Calculated properties

When W3MoN2 [Pmm2, No. 25] is calculated with LAK (remark: doubtful: it includes the strain energy of another functional's geometry), the mixing enthalpy with respect to Pmmn Mo2N and Pmmn W2N is 5.291 meV per atom.